A neutral Rb vacancy in Rb2OsF6 [P-3m1] (27-atom cell) was studied in DFT-PBEsol (remark: doubtful: the cell's symmetry or starting geometry may have kept it from a lower structure), where its maximum atom-resolved spin moment equals 1.289 Bohr magnetons.